Calculated properties

formula	case	theory	interatomic distance R(C-N) of the incipient bond [Å]	Mayer bond order between the bond-forming C and N atoms
transition state of the gas-phase reaction Si(CH3)3(N(CH3)2) + Si(OCH3)(OSiH3)3 → Si(CH3)3(OSi(OSiH3)3) + N(CH3)3	singlet path; second reactant: a molecular model of a methoxy group; surface modeled: silica	ωB97X-D3(BJ)	2.07	0.44